{"compound": "reaction Ni(CH2CHCH2)2(g) + 3 Al(CH3)3(g) → NiAl(s) + 2 Al(CH2CHCH2)(CH3)2(g) + 5/4 C2H4(g) + 5/2 CH4(g)", "method": "CCSD(T) with measured sublimation enthalpies and rev-vdW-DF2's formation energy of the solid", "reaction enthalpy ΔH at T = 298 K [eV]": -2.08}
{"compound": "reaction W((CH3)3CN)2(N(CH3)2)2(g) → W(s) + 2 CH3C(CH2)CH3(g) + 2 C2H2(g) + 5 H2(g) + 2 N2(g)", "method": "ωB97M-V with measured sublimation enthalpies", "remark": "this method missed its lab check", "reaction enthalpy ΔH at T = 298 K [eV]": 6.29}
{"compound": "reaction Ni(acac)2(g) + 16 O3(g) → Ni(s) + 10 CO2(g) + 7 H2(g) + 16 O2(g)", "system": "acac: acetylacetonate", "method": "ωB97M-V with measured sublimation enthalpies", "remark": "this method missed its lab check", "reaction enthalpy ΔH at T = 298 K [eV]": -62.52}
{"compound": "reaction 13 Al(CH3CH(CH2)CH3)3(g) + 3 [CuI]3(g) → Cu9Al4(s) + 9 Al(CH3CH(CH2)CH3)2I(g) + 21 CH3C(CH2)CH3(g) + 21/2 H2(g)", "method": "ωB97M(2) with measured sublimation enthalpies and rev-vdW-DF2's formation energy of the solid", "remark": "the same calculation in ωB97M-V missed its lab check", "reaction enthalpy ΔH at T = 298 K [eV]": 6.09}
{"compound": "platinum film growth reaction PtF6(g) + 3 SiH4(g) → Pt(s) + 3 SiF2(g) + 6 H2(g)", "method": "ωB97M(2) with measured sublimation enthalpies", "remark": "the same calculation in ωB97M-V missed its lab check", "reaction enthalpy ΔH at T = 298 K [eV]": -14.08}
{"compound": "the reaction TiCpCl3(g) + 3 SiH4(g) → TiSi2(s) + CpH(g) + SiCl2(g) + 5 H2(g) + HCl(g)", "method": "ωB97M(2) with measured sublimation enthalpies and rev-vdW-DF2's formation energy of the solid", "remark": "the same calculation in ωB97M-V missed its lab check", "reaction enthalpy ΔH at T = 298 K [eV]": 2.40}
{"compound": "reaction 1/2 [RhCl(PF3)2]2(g) + 1/4 N2H4(g) → Rh(s) + 2 PF3(g) + 1/4 N2(g) + HCl(g)", "method": "ωB97M(2) with measured sublimation enthalpies", "remark": "the same calculation in ωB97M-V missed its lab check", "reaction enthalpy ΔH at T = 298 K [eV]": 0.94}
{"compound": "reaction TaH3Cp2(g) + 2 SiH3N(CH3)2(g) → TaSi2(s) + 2 CpH(g) + 2 CH3NCH2(g) + 9/2 H2(g)", "method": "CCSD(T) with measured sublimation enthalpies and rev-vdW-DF2's formation energy of the solid", "reaction enthalpy ΔH at T = 298 K [eV]": 1.98}